Formula; Space group; Case; measured; Theory; Result
L10 AgAu; P4/mmm; [100] axis strained uniaxially by +3%; -; PBE; "mass density 14.12 g/cm3; average lateral strain -1.174 %"
Co2O3Sr; Cmmm; ferromagnetic (001) sheets with alternating magnetization; -; PBE; "mass density 5.204 g/cm3; mean nearest-neighbor separation 2.001 angstrom"
Sn; Ia-3; -; Sn (I41/amd): density 7.287 g/cm³ (298 K); r2SCAN; "mass density 6.117 g/cm3; mean nearest-neighbor separation 2.840 angstrom; unit-cell edge length a 8.019 angstrom; min. NN distance for Sn 2.840 angstrom"
GeO6Si2; C222; at 20 GPa; -; PBEsol; "mass density 4.227 g/cm3; mean nearest-neighbor separation 1.620 angstrom; shortest O–X distance (X in the first shell) 1.587 angstrom; maximum first-shell O–neighbour separation r_max 1.765 angstrom; volume strain ε_V -33.00 %"
Ga4N3P; P-6m2; -; -; PBE+D3(BJ); "mass density 4.156 g/cm3; mean nearest-neighbor separation 1.978 angstrom; unit-cell edge length a 3.426 angstrom; c-axis lattice parameter 13.83 angstrom; ⟨d⟩ from the Ga site to its 3 NNs 1.978 angstrom"
GaAlAs2; C2; -; -; PBE; "mass density 4.328 g/cm3; mean nearest-neighbor separation 2.483 angstrom; unit-cell edge length a 5.742 angstrom; b-axis lattice constant 17.22 angstrom; c-axis lattice parameter 5.742 angstrom; ∠(a, c) of the conventional cell 90.00 degrees"
lanthanum niobate; Cmmm; -; LaNbO4 (monoclinic, C2/c): density 5.906 g/cm³ (powder, X-ray density, XRD unit cell); r2SCAN; "mass density 5.549 g/cm3; mean nearest-neighbor separation 2.051 angstrom; unit-cell edge length a 7.237 angstrom; b-axis lattice constant 7.424 angstrom; c-axis lattice parameter 3.295 angstrom; ⟨d⟩ from the La site to its 6 NNs 2.388 angstrom"
germanium dioxide; C2/c; -; GeO2 (rutile, P42/mnm): density 6.277 g/cm³; PBE; "mass density 3.486 g/cm3; unit-cell edge length a 9.251 angstrom; b-axis lattice constant 5.064 angstrom; c-axis lattice parameter 9.287 angstrom; ∠(a, c) of the conventional cell 113.6 degrees"
ordered MgSe0.75Te0.25; P3m1; -; -; r2SCAN; "mass density 3.430 g/cm3; mean nearest-neighbor separation 2.596 angstrom; unit-cell edge length a 4.304 angstrom; c-axis lattice parameter 13.94 angstrom; ⟨d⟩ from the Mg site to its 4 NNs 2.631 angstrom"
HgMn2Si; P4/mmm; -; -; PBE; "mass density 9.864 g/cm3; mean nearest-neighbor separation 2.556 angstrom; unit-cell edge length a 2.796 angstrom; c-axis lattice parameter 7.291 angstrom; ⟨d⟩ from the Si site to its 10 NNs 2.540 angstrom"
AsHg2PSr; P4mm; -; -; r2SCAN; "mass density 7.007 g/cm3; mean nearest-neighbor separation 2.762 angstrom; unit-cell edge length a 4.454 angstrom; c-axis lattice parameter 7.105 angstrom; ⟨d⟩ from the Hg site to its 8 NNs 2.974 angstrom"
MgS6Zn5; Pmm2; -; -; PBEsol; "mass density 3.807 g/cm3; mean nearest-neighbor separation 2.330 angstrom; unit-cell edge length a 3.819 angstrom; b-axis lattice constant 11.49 angstrom; c-axis lattice parameter 5.403 angstrom; ⟨d⟩ from the S site to its 4 NNs 2.342 angstrom"
PtSeTe; P3m1; -; -; PBE+D3(BJ); "mass density 10.25 g/cm3; mean nearest-neighbor separation 2.610 angstrom; unit-cell edge length a 3.919 angstrom; c-axis lattice parameter 4.893 angstrom; ⟨d⟩ from the Pt site to its 6 NNs 2.620 angstrom"
BiSn; Fm-3m; -; -; PBE; "mass density 8.418 g/cm3; mean nearest-neighbor separation 3.185 angstrom; unit-cell edge length a 6.371 angstrom; ⟨d⟩ from the Sn site to its 3 NNs 3.185 angstrom"
ordered Mg0.5Zn0.5O; C2/c; -; -; PBEsol; "mass density 5.300 g/cm3; mean nearest-neighbor separation 2.108 angstrom; unit-cell edge length a 10.39 angstrom; b-axis lattice constant 5.989 angstrom; c-axis lattice parameter 5.198 angstrom; ∠(a, c) of the conventional cell 109.5 degrees"
cubic trivanadium silicide; -; (001) in-plane biaxial strain of +3%; unstrained V3Si (A15, Pm-3n): density 5.67 g/cm³ (fast-neutron irradiated, hydrostatic weighing); PBEsol; "mass density 5.777 g/cm3; mean nearest-neighbor separation 2.369 angstrom; shortest Si–X distance (X in the first shell) 2.582 angstrom; maximum first-shell Si–neighbour separation r_max 2.660 angstrom; lattice strain Δd/d_0 of the (001) planes -2.567 %"